- N on O's site in amorphous InGaZnO4, at an O site originally bonded to Ga at 1.92 Å, Zn at 2.00 Å, Ga at 2.11 Å, In at 2.25 Å: DFT (r2SCAN) (remark: a learned potential made the glass; not checked against measurements, and a related check on crystals missed; a single hole may be bound too weakly; one site in one model) U_eff 0.06 eV